We ran DFT-r2SCAN on the (011) surface of Rb3AsTeSeS2 (Pnma) and found that its surface energy σ is 0.18 J/m².